When an ordered monolayer of the thiol C8H18S (R-SH → RS* + ½ H2, R = octyl) on bare (0001)-oriented cobalt surface is calculated with BEEF-vdW on rev-vdW-DF2 geometries (remark: not checked against measurements; a small difference, which magnifies errors), the reaction energy per added molecule (on going from 3.81 to 4.76 per nm², negative if favourable) is -1.4 eV and the reaction energy per added molecule (on going from 4.76 to 5.44 per nm², negative if favourable) is -1.8 eV.
When an inhibitor layer of butyl(dimethylamino)dimethylsilane (bound by SiMe2(nBu)(NMe2) → SiC8H20N* + ½ H2) on Mo (110), bare (lateral cell area: 1.54 nm²) is calculated with RPBE//r2SCAN+rVV10 (remark: r2SCAN+rVV10 missed its lab check on layers' densities and losses; its electronic state is in doubt), the reaction energy per added molecule (from 2 to 2.6 per nm²) is 2.16 eV.
We ran BEEF-vdW on rev-vdW-DF2 geometries on an ordered monolayer of the phosphonic acid C8H19O3P (R-PO(OH)2 → RPO3H* + H*, R = octyl, H* on a surface anion) on bare rutile TiO2(110) (remark: not checked against measurements; sensitive to the slab's thickness; a small difference, which magnifies errors; at one density or more, not every molecule is bonded to the surface; at one density or more, protons moved, so the layer isn't quite the equation's product) and found that its reaction energy per added molecule (on going from 3.49 to 5.23 per nm², negative if favourable) is -0.7 eV.
When an ordered monolayer of the amine C8H19N (R-NH2 → RNH2*, R = octyl) on bare (111)-oriented copper surface is calculated with optB88-vdW on rev-vdW-DF2 geometries (remark: not checked against measurements; a small difference, which magnifies errors), the reaction energy per added molecule (on going from 3.64 to 4.55 per nm², negative if favourable) is -1.3 eV.
We ran RPBE//r2SCAN+rVV10 on an inhibitor layer of 1-hexyne (bound by BuCCH → C6H9* + ½ H2) on W (110), bare (lateral cell area: 1.48 nm²) (remark: r2SCAN+rVV10 missed its lab check on layers' densities and losses) and found that its reaction energy per added molecule (from 4 to 4.7 per nm²) is -1.93 eV.
When an ordered monolayer of the alcohol C8H18O (R-OH → RO* + H*, R = octyl, H* on a surface anion) on pristine m-HfO₂(-111) is calculated with r2SCAN+rVV10 on rev-vdW-DF2 geometries (remark: not checked against measurements; a small difference, which magnifies errors; at one density or more, protons moved, so the layer isn't quite the equation's product), the reaction energy per added molecule (on going from 2.29 to 4.58 per nm², negative if favourable) is -1.9 eV.
When an inhibitor layer of (dimethylamino)trimethylsilane (bound by SiMe3(NMe2) → SiC4H12N* + CH3*) on clean a-Al₂O₃ surface (lateral cell area: 1.11 nm²) is calculated with HSE06-D3(BJ)//r2SCAN+rVV10 (remark: r2SCAN+rVV10 missed its lab check on layers' densities and losses; one more molecule would fit; one patch of a glass that a learned potential made), the reaction energy per added molecule (from 0 to 0.9 per nm²) is -2.73 eV and the reaction energy per added molecule (from 0.9 to 1.8 per nm²) is -0.71 eV.
We ran optB88-vdW//r2SCAN+rVV10 on an inhibitor layer of diethyl sulfide (bound by Et2S → C2H5S* + C2H5*) on Ru (0001), bare (lateral cell area: 1.57 nm²) (remark: r2SCAN+rVV10 missed its lab check on layers' densities and losses; this form may be reached only by further steps) and found that its reaction energy per added molecule (from 0 to 0.6 per nm²) is -2.78 eV, its reaction energy per added molecule (from 0.6 to 1.3 per nm²) is -2.52 eV, its reaction energy per added molecule (from 1.3 to 1.9 per nm²) is -2.48 eV, its reaction energy per added molecule (from 1.9 to 2.5 per nm²) is -2.15 eV and its reaction energy per added molecule (from 2.5 to 3.2 per nm²) is -1.32 eV.